DFT results

| Formula | Case | Functional | Remark | Local cation–anion polar displacement normal to the interface at cation plane 1 [Å] | Local cation–anion polar displacement normal to the interface at cation plane 2 [Å] | Local cation–anion polar displacement normal to the interface at cation plane 3 [Å] | Local cation–anion polar displacement normal to the interface at cation plane 4 [Å] | Local cation–anion polar displacement normal to the interface at cation plane 5 [Å] | Local cation–anion polar displacement normal to the interface at cation plane 6 [Å] |
|---|---|---|---|---|---|---|---|---|---|
| Pt(001)/P4mm-PbTiO₃(001)/Pt(001) junction in short circuit | 17 cation planes thick, ending in PbO, fcc Pt strained to fit the film, abrupt single-domain model, with La in place of all the outermost cations at its top interface, polarized away from the top interface, planes counted from the interface that the polarization points away from | r2SCAN+rVV10 | not checked against measurements | 0.22 | 0.29 | 0.43 | 0.30 | 0.41 | 0.30 |